When the reaction Co(Me-amd)* → Co* + Me-amd* on Si-terminated CoSi2(111) (Me-amd: N,N'-dimethylacetamidinate) is calculated with r2SCAN+rVV10//rev-vdW-DF2 (remark: this method puts whole depositions too far uphill), the energy change of the surface reaction, each species adsorbed on its own is -0.07 eV.
When the reaction [C5H7O2]* + Mo(MeCp)(CO)2(NO) → [C5H7O2]Mo(MeCp)(CO)(NO)* + CO (Mo(MeCp)(CO)2(NO) = dicarbonyl(methylcyclopentadienyl)(nitrosyl)molybdenum) at a full inhibitor layer of acetylacetone (enol) (bound by Hacac → C5H7O2* + ½ H2; 3.3 per nm²) on clean Mo(110) (1.54 nm² periodic slab model) is calculated with rev-vdW-DF2//r2SCAN+rVV10 (remark: not checked against measurements), the reaction energy before product desorption, relative to the separated reactants is 1.76 eV and the reaction energy to the fully separated products, referenced to the separated reactants is 1.77 eV.
When the reaction aniline → C6H7N(H)* (in which the surface's O-H bond parts, with what it took from the surface in brackets) on amorphous MoO3 surface bearing 4.1 OH groups per square nanometer, a model of the native oxide on Mo metal (1.46 nm² periodic slab model) is calculated with r2SCAN+rVV10 (remark: not checked against measurements; one patch of a glass that a learned potential made), the reaction energy before product desorption, relative to the separated reactants is -1.18 eV.
We ran optB88-vdW//rev-vdW-DF2 on the dissociation of CH3NH* into CH3* and NH* on Mo/N-terminated β-Mo2N(001) (remark: not checked against measurements) and found that its energy change of the surface reaction, each species adsorbed on its own is -0.48 eV.
We ran RPBE//rev-vdW-DF2 on the reaction MoCp2* → Mo(Cp)* + (Cp)* on Si-terminated Mo3Si(110) (remark: this method puts whole depositions too far uphill) and found that its energy change of the surface reaction, each species adsorbed on its own is -1.45 eV.
When the reaction Si-Si + NH3 → Si-NH2 + H-Si of one molecule with one Si-Si bond in hydrogenated amorphous silicon (a-Si:H) containing 10% hydrogen (H12Si108 supercell) (one bond picked for low ETS, r = 2.49 Å, attacked Si coordination: 4 Si, leaving Si coordination: 4 Si at 82°/111°/132° to the bond) is calculated with PBE0-D3(BJ) on r2SCAN+rVV10 geometries (remark: the same calculation in r2SCAN+rVV10 missed its lab check on reaction energies; a learned potential made the glass; some cells of the glass have a lower form), the net reaction energy E_rxn (reference: molecule in vacuum and empty glass matrix, negative values favorable) is -0.82 eV.
When the ligand transfer Cl* + H(Me2amd) → Me2amd* + HCl (Me2amd = N,N'-dimethylacetamidinate), which hands Me2amd to a top Cu atom (originally bonded to 4 Cl) on CuCl2 surface with (001) orientation (in-plane supercell area: 1.67 nm2) is calculated with r2SCAN+rVV10 (remark: not checked against measurements; a lower magnetic state may exist; a surface atom is also pulled from its site; its electronic state is in doubt; the product has a lower form), the energy of the separated products relative to the separated reactants is 1.58 eV and the reaction energy of the product desorption step is 0.16 eV.
When the reaction Ru(chd)(CO)3 → Ru(chd)(CO)2* + CO* (Ru(chd)(CO)3 = tricarbonyl(1,3-cyclohexadiene)ruthenium) at a full inhibitor layer of 3-hexyne (bound by hexyne → C6H9* + ½ H2; 3.2 per nm²) on clean Ru(0001) (1.57 nm² periodic slab model) is calculated with rev-vdW-DF2//r2SCAN+rVV10 (remark: not checked against measurements), the reaction energy before product desorption, relative to the separated reactants is -0.09 eV.
We ran r2SCAN+rVV10//rev-vdW-DF2 on the reaction SiHBr2* → SiHBr* + Br* on Si-terminated hexagonal MoSi2(10-11) (remark: not checked against measurements; the surface itself rearranges) and found that its energy change of the surface reaction, each species adsorbed on its own is -0.81 eV.
We ran RPBE//r2SCAN+rVV10 on the reaction pyridine → C5H5N* (in which its C bonds to the surface's O) on disordered RuO2 layer on Ru(0001), with 3.8 OH per nm² (a model of ruthenium's native oxide) (1.57 nm² cell) (remark: not checked against measurements; its electronic state is in doubt; one patch of a glass that a learned potential made) and found that its reaction energy before product desorption, relative to the separated reactants is 0.86 eV.
When the reaction Si-C + H2 → Si-H + H-C of one molecule with one Si-C bond in hydrogen-free a-SiOC containing 9 at.% carbon (Si42C10O64 cell) (for cleavage of one typical Si–C bond of length 1.92 Å, Si center bound to 2 O and 2 C, departing C bound to 4 Si, angles at C of 100°, 110° and 113° to the bond) is calculated with r2SCAN on r2SCAN+rVV10 geometries (remark: the same calculation in r2SCAN+rVV10 missed its lab check on reaction energies; the glass is a bond-switching model), the net reaction energy E_rxn (reference: molecule in vacuum and empty glass matrix, negative values favorable) is 1.23 eV.
We ran rev-vdW-DF2 on the reaction Rh(Cp)* → Rh* + (Cp)* on Si-terminated MnP-type RhSi(011) (axes b < a < c) (remark: this method puts whole depositions too far uphill) and found that its energy change of the surface reaction, each species adsorbed on its own is 1.25 eV.